Task: estimate the r²SCAN with spin–orbit coupling result for VFeRuAl (F-43m) (remark: The undoped crystal's own electrons and holes change the coefficient by 10 μV/K or more up to 10²⁰ per cm³ at 300 K, up to 10²¹ at 600 K and up to 10²¹ at 900 K, and the second set's often at heavier doping and lower temperature too. Those values, of which some even have their sign reversed, hang on the overlap, and on giving electrons and holes the same relaxation time. HSE06 gives these bands a gap of 0.71 eV).
Answer: intrinsic electrical conductivity divided by the relaxation time at room temperature 17 ×10¹⁸ per Ω m s, intrinsic electrical conductivity divided by the relaxation time at 600 K 21 ×10¹⁸ per Ω m s and intrinsic electrical conductivity divided by the relaxation time at 900 K 27 ×10¹⁸ per Ω m s

Task: estimate the HSE06 with spin–orbit coupling result for barium monosilicide (Cmcm, #63).
Answer: intrinsic electrical conductivity divided by the relaxation time at room temperature 62 ×10¹⁸ per Ω m s, intrinsic electrical conductivity divided by the relaxation time at 600 K 64 ×10¹⁸ per Ω m s and intrinsic electrical conductivity divided by the relaxation time at 900 K 69 ×10¹⁸ per Ω m s

Task: estimate the r²SCAN with spin–orbit coupling result for Ga$_{2}$InAg$_{3}$Se$_{6}$ (I$\bar{4}$, #82) (remark: The undoped crystal's own electrons and holes change the coefficient by 10 μV/K or more up to 10¹⁹ per cm³ at 900 K, and the second set's often at heavier doping and lower temperature too. Those values, of which some even have their sign reversed, hang on the gap, and on giving electrons and holes the same relaxation time. r2SCAN usually makes a gap too narrow. HSE06 gives these bands a gap of 1.21 eV).
Answer: intrinsic electrical conductivity divided by the relaxation time at 600 K 0.0051 ×10¹⁸ per Ω m s and intrinsic electrical conductivity divided by the relaxation time at 900 K 0.091 ×10¹⁸ per Ω m s

Task: estimate the r²SCAN with spin–orbit coupling result for GaGeAsSe (P3m1, #156) (remark: The undoped crystal's own electrons and holes change the coefficient by 10 μV/K or more up to 10¹⁸ per cm³ at 900 K, and the second set's often at heavier doping and lower temperature too. Those values hang on the gap, and on giving electrons and holes the same relaxation time. r2SCAN usually makes a gap too narrow. HSE06 gives these bands a gap of 1.10 eV).
Answer: undoped electrical conductivity over relaxation time along the a axis at 600 K 0.0034 ×10¹⁸ per Ω m s, undoped electrical conductivity over relaxation time along the a axis at 900 K 0.077 ×10¹⁸ per Ω m s, σ$_{c}$/τ (undoped, 600 K) 0.0076 ×10¹⁸ per Ω m s and σ$_{c}$/τ (undoped, 900 K) 0.16 ×10¹⁸ per Ω m s

Task: estimate the r²SCAN with spin–orbit coupling result for Zn3TeSe2 (Cc).
Answer: intrinsic electrical conductivity divided by the relaxation time at 900 K 0.00019 ×10¹⁸ per Ω m s

Task: estimate the hybrid DFT (HSE06) result for Al$_{3}$Ho (Pm$\bar{3}$m, #221).
Answer: intrinsic electrical conductivity divided by the relaxation time at room temperature 820 ×10¹⁸ per Ω m s, intrinsic electrical conductivity divided by the relaxation time at 600 K 820 ×10¹⁸ per Ω m s and intrinsic electrical conductivity divided by the relaxation time at 900 K 810 ×10¹⁸ per Ω m s

Q: What does r²SCAN with spin–orbit coupling give for CdHgTeSe (R3m, #160) (remark: The undoped crystal's own electrons and holes change the coefficient by 10 μV/K or more up to 10¹⁹ per cm³ at 300 K, up to 10¹⁹ at 600 K and up to 10²⁰ at 900 K, and the second set's often at heavier doping and lower temperature too. Those values, of which some even have their sign reversed, hang on the overlap, and on giving electrons and holes the same relaxation time. r2SCAN can close a real gap. HSE06 gives these bands a gap of 0.10 eV)?
A: The intrinsic electrical conductivity divided by the relaxation time at room temperature is 0.63 ×10¹⁸ per Ω m s, the intrinsic electrical conductivity divided by the relaxation time at 600 K is 1.6 ×10¹⁸ per Ω m s and the intrinsic electrical conductivity divided by the relaxation time at 900 K is 2.8 ×10¹⁸ per Ω m s.

Task: estimate the r²SCAN with spin–orbit coupling result for PtRb$_{2}$As$_{2}$ (Cmcm, #63) (remark: The undoped crystal's own electrons and holes change the coefficient by 10 μV/K or more up to 10¹⁹ per cm³ at 600 K and up to 10²⁰ at 900 K, and the second set's often at heavier doping and lower temperature too. Those values, of which some even have their sign reversed, hang on the gap, and on giving electrons and holes the same relaxation time. r2SCAN usually makes a gap too narrow. HSE06 gives these bands a gap of 1.15 eV).
Answer: undoped electrical conductivity over relaxation time along the a axis at room temperature 0.00020 ×10¹⁸ per Ω m s, undoped electrical conductivity over relaxation time along the a axis at 600 K 0.14 ×10¹⁸ per Ω m s, undoped electrical conductivity over relaxation time along the a axis at 900 K 1.3 ×10¹⁸ per Ω m s, intrinsic b-axis conductivity per unit relaxation time (σ$_{b}$/τ) at room temperature 1.2e-05 ×10¹⁸ per Ω m s, intrinsic b-axis conductivity per unit relaxation time (σ$_{b}$/τ) at T = 600 K 0.0049 ×10¹⁸ per Ω m s and intrinsic b-axis conductivity per unit relaxation time (σ$_{b}$/τ) at T = 900 K 0.039 ×10¹⁸ per Ω m s

Q: What does r²SCAN with spin–orbit coupling give for AgHg2InTe4 (I-42m) (remark: The undoped crystal's own electrons and holes change the coefficient by 10 μV/K or more up to 10¹⁹ per cm³ at 300 K, up to 10¹⁹ at 600 K and up to 10²⁰ at 900 K, and the second set's often at heavier doping and lower temperature too. Those values, of which some even have their sign reversed, hang on the gap, and on giving electrons and holes the same relaxation time. r2SCAN usually makes a gap too narrow. HSE06 gives these bands a gap of 0.25 eV)?
A: The undoped electrical conductivity over relaxation time along the a axis at room temperature is 0.42 ×10¹⁸ per Ω m s, the undoped electrical conductivity over relaxation time along the a axis at 600 K is 1.2 ×10¹⁸ per Ω m s, the undoped electrical conductivity over relaxation time along the a axis at 900 K is 2.2 ×10¹⁸ per Ω m s, the σ$_{c}$/τ (undoped, 300 K) is 0.46 ×10¹⁸ per Ω m s, the σ$_{c}$/τ (undoped, 600 K) is 1.2 ×10¹⁸ per Ω m s and the σ$_{c}$/τ (undoped, 900 K) is 2.2 ×10¹⁸ per Ω m s.

Task: estimate the HSE06 with spin–orbit coupling result for RhBi2 (P21/c).
Answer: smallest principal value of intrinsic σ/τ at room temperature 6.6 ×10¹⁸ per Ω m s, smallest principal value of intrinsic σ/τ at 600 K 13 ×10¹⁸ per Ω m s and smallest principal value of intrinsic σ/τ at 900 K 24 ×10¹⁸ per Ω m s

Q: What does r²SCAN with spin–orbit coupling give for AlCuTeS (Cc, #9)?
A: The undoped electrical conductivity over relaxation time along the best-conducting direction at 900 K is 0.00012 ×10¹⁸ per Ω m s, the undoped electrical conductivity normalised by relaxation time τ (second principal axis, 900 K) is 8.7e-05 ×10¹⁸ per Ω m s and the smallest principal value of intrinsic σ/τ at 900 K is 8.5e-05 ×10¹⁸ per Ω m s.

Q: What does r²SCAN with spin–orbit coupling give for SrBa$_{2}$BN$_{3}$ (P4/mmm, #123) (remark: The undoped crystal's own electrons and holes change the coefficient by 10 μV/K or more up to 10¹⁸ per cm³ at 900 K, and the second set's often at heavier doping and lower temperature too. Those values hang on the gap, and on giving electrons and holes the same relaxation time. r2SCAN usually makes a gap too narrow. HSE06 gives these bands a gap of 1.80 eV)?
A: The undoped electrical conductivity over relaxation time along the a axis at 600 K is 0.00013 ×10¹⁸ per Ω m s, the undoped electrical conductivity over relaxation time along the a axis at 900 K is 0.010 ×10¹⁸ per Ω m s, the σ$_{c}$/τ (undoped, 600 K) is 0.00016 ×10¹⁸ per Ω m s and the σ$_{c}$/τ (undoped, 900 K) is 0.012 ×10¹⁸ per Ω m s.

Task: estimate the r²SCAN with spin–orbit coupling result for InZnGeAs$_{3}$ (Cm, #8) (remark: The undoped crystal's own electrons and holes change the coefficient by 10 μV/K or more up to 10¹⁹ per cm³ at 300 K, up to 10¹⁹ at 600 K and up to 10²⁰ at 900 K, and the second set's often at heavier doping and lower temperature too. Those values, of which some even have their sign reversed, hang on the gap, and on giving electrons and holes the same relaxation time. r2SCAN usually makes a gap too narrow. HSE06 gives these bands a gap of 0.25 eV).
Answer: undoped electrical conductivity over relaxation time along the best-conducting direction at room temperature 0.97 ×10¹⁸ per Ω m s, undoped electrical conductivity over relaxation time along the best-conducting direction at 600 K 3.7 ×10¹⁸ per Ω m s, undoped electrical conductivity over relaxation time along the best-conducting direction at 900 K 8.6 ×10¹⁸ per Ω m s, undoped electrical conductivity normalised by relaxation time τ (second principal axis, 300 K) 0.38 ×10¹⁸ per Ω m s, undoped electrical conductivity normalised by relaxation time τ (second principal axis, 600 K) 1.5 ×10¹⁸ per Ω m s and undoped electrical conductivity normalised by relaxation time τ (second principal axis, 900 K) 3.5 ×10¹⁸ per Ω m s

Task: estimate the HSE06 with spin–orbit coupling result for Sb4Se3S3 (P21/m).
Answer: intrinsic electrical conductivity divided by the relaxation time at 900 K 0.0012 ×10¹⁸ per Ω m s

Q: What does r²SCAN with spin–orbit coupling give for BaMoON2 (C2221) (remark: The undoped crystal's own electrons and holes change the coefficient by 10 μV/K or more up to 10¹⁸ per cm³ at 900 K, and the second set's often at heavier doping and lower temperature too. Those values hang on the gap, and on giving electrons and holes the same relaxation time. r2SCAN usually makes a gap too narrow. HSE06 gives these bands a gap of 1.85 eV)?
A: The intrinsic electrical conductivity divided by the relaxation time at 600 K is 5.4e-05 ×10¹⁸ per Ω m s and the intrinsic electrical conductivity divided by the relaxation time at 900 K is 0.0052 ×10¹⁸ per Ω m s.

Task: estimate the HSE06 with spin–orbit coupling result for Pd$_{2}$Ni$_{2}$TiZrHfAs$_{4}$ (Pm, #6).
Answer: intrinsic electrical conductivity divided by the relaxation time at room temperature 16 ×10¹⁸ per Ω m s, intrinsic electrical conductivity divided by the relaxation time at 600 K 19 ×10¹⁸ per Ω m s and intrinsic electrical conductivity divided by the relaxation time at 900 K 23 ×10¹⁸ per Ω m s

Task: estimate the r²SCAN with spin–orbit coupling result for tantalum(IV) oxide (I4$_{1}$/a, #88) (remark: The undoped crystal's own electrons and holes change the coefficient by 10 μV/K or more up to 10¹⁸ per cm³ at 300 K, up to 10²⁰ at 600 K and up to 10²⁰ at 900 K, and the second set's often at heavier doping and lower temperature too. Those values, of which some even have their sign reversed, hang on the gap, and on giving electrons and holes the same relaxation time. r2SCAN usually makes a gap too narrow. HSE06 gives these bands a gap of 1.07 eV).
Answer: intrinsic electrical conductivity divided by the relaxation time at room temperature 0.0026 ×10¹⁸ per Ω m s, intrinsic electrical conductivity divided by the relaxation time at 600 K 0.30 ×10¹⁸ per Ω m s and intrinsic electrical conductivity divided by the relaxation time at 900 K 1.8 ×10¹⁸ per Ω m s

Task: estimate the r²SCAN with spin–orbit coupling result for E-phase NiTiSi (remark: The undoped crystal's own electrons and holes change the coefficient by 10 μV/K or more up to 10²¹ per cm³ at 300 K, up to 10²¹ at 600 K and up to 10²¹ at 900 K, and the second set's often at heavier doping and lower temperature too. Those values, of which some even have their sign reversed, hang on the overlap, and on giving electrons and holes the same relaxation time. HSE06 gives these bands no gap).
Answer: σ$_{c}$/τ (undoped, 300 K) 18 ×10¹⁸ per Ω m s, σ$_{c}$/τ (undoped, 600 K) 25 ×10¹⁸ per Ω m s and σ$_{c}$/τ (undoped, 900 K) 34 ×10¹⁸ per Ω m s

Q: What does r²SCAN with spin–orbit coupling give for Sr2CuGaO3S (P4/nmm) (remark: The undoped crystal's own electrons and holes change the coefficient by 10 μV/K or more up to 10¹⁸ per cm³ at 900 K, and the second set's often at heavier doping and lower temperature too. Those values hang on the gap, and on giving electrons and holes the same relaxation time. r2SCAN usually makes a gap too narrow. HSE06 gives these bands a gap of 2.05 eV)?
A: The intrinsic electrical conductivity divided by the relaxation time at 600 K is 6.7e-05 ×10¹⁸ per Ω m s and the intrinsic electrical conductivity divided by the relaxation time at 900 K is 0.0050 ×10¹⁸ per Ω m s.

Q: What does HSE06 with spin–orbit coupling give for Sn$_{2}$Te$_{5}$ (C2/m, #12)?
A: The intrinsic electrical conductivity divided by the relaxation time at room temperature is 0.0023 ×10¹⁸ per Ω m s, the intrinsic electrical conductivity divided by the relaxation time at 600 K is 0.13 ×10¹⁸ per Ω m s and the intrinsic electrical conductivity divided by the relaxation time at 900 K is 0.71 ×10¹⁸ per Ω m s.

Task: estimate the r²SCAN with spin–orbit coupling result for CuBiSrSe$_{3}$ (P2$_{1}$/m, #11) (remark: The undoped crystal's own electrons and holes change the coefficient by 10 μV/K or more up to 10¹⁸ per cm³ at 300 K, up to 10¹⁹ at 600 K and up to 10²⁰ at 900 K, and the second set's often at heavier doping and lower temperature too. Those values, of which some even have their sign reversed, hang on the gap, and on giving electrons and holes the same relaxation time. r2SCAN usually makes a gap too narrow. HSE06 gives these bands a gap of 0.93 eV).
Answer: smallest principal value of intrinsic σ/τ at room temperature 9.6e-05 ×10¹⁸ per Ω m s, smallest principal value of intrinsic σ/τ at 600 K 0.0062 ×10¹⁸ per Ω m s and smallest principal value of intrinsic σ/τ at 900 K 0.044 ×10¹⁸ per Ω m s

Task: estimate the r²SCAN with spin–orbit coupling result for IrSbP (P2$_{1}$/c, #14) (remark: The undoped crystal's own electrons and holes change the coefficient by 10 μV/K or more up to 10¹⁸ per cm³ at 900 K, and the second set's often at heavier doping and lower temperature too. Those values hang on the gap, and on giving electrons and holes the same relaxation time. r2SCAN usually makes a gap too narrow. HSE06 gives these bands a gap of 1.39 eV).
Answer: undoped electrical conductivity over relaxation time along the best-conducting direction at 600 K 0.00083 ×10¹⁸ per Ω m s, undoped electrical conductivity over relaxation time along the best-conducting direction at 900 K 0.045 ×10¹⁸ per Ω m s, undoped electrical conductivity normalised by relaxation time τ (second principal axis, 600 K) 0.00051 ×10¹⁸ per Ω m s, undoped electrical conductivity normalised by relaxation time τ (second principal axis, 900 K) 0.027 ×10¹⁸ per Ω m s, smallest principal value of intrinsic σ/τ at 600 K 0.00030 ×10¹⁸ per Ω m s and smallest principal value of intrinsic σ/τ at 900 K 0.019 ×10¹⁸ per Ω m s

Task: estimate the HSE06 with spin–orbit coupling result for IrS2 (Pnma).
Answer: intrinsic electrical conductivity divided by the relaxation time at 600 K 0.00020 ×10¹⁸ per Ω m s and intrinsic electrical conductivity divided by the relaxation time at 900 K 0.012 ×10¹⁸ per Ω m s

Q: What does HSE06 with spin–orbit coupling give for BaAu2SnS4 (C2221)?
A: The intrinsic electrical conductivity divided by the relaxation time at 900 K is 0.00059 ×10¹⁸ per Ω m s.